{"compound": "rhombohedral AlAu3Mg4", "space_group": "R-3m", "method": "MS-PBEl", "mean atomic volume [Å³/atom]": 17.9}